Simulation summary

* clean Ru(0001) surface, reaction Ru(tmm)(CO)3 → C7H5O3Ru* + H* (by C-H scission; Ru(tmm)(CO)3 = tricarbonyl(trimethylenemethane)ruthenium) at a full inhibitor layer of p-toluidine (bound by toluidine → C7H8N* + ½ H2; 1.9 per nm²), 1.57 nm² of surface per supercell: r2SCAN+rVV10 (remark: the inhibitors move aside, over an unknown barrier) atoms-in-molecules (AIM) charge of the reacting C atom at the transition state -0.37 e, atoms-in-molecules (AIM) charge of the reacting H atom at the transition state -0.05 e